DFT results

Si3Ge (P-4m2) with N on 6.25% of the Ge sites (7.5×10²⁰ cm⁻³), ordered alloy, periodic array of neutral dopants, at the undoped r2SCAN lattice, site symmetry m, no spin-orbit coupling; r²SCAN (remark: not checked against measurements; another form is close in energy, and other methods may prefer it); N contribution to the conduction band minimum: 2.6 %; E_c(minority spin) − E_c(majority spin): -0.195 eV